RuCuAl₂ in #123, -3% biaxial strain in (100), no Poisson relaxation | PET-OMat-S (machine-learned potential) | wavenumber of the lowest-lying optical phonon at the Brillouin zone centre (negative if imaginary): 159.9 cm⁻¹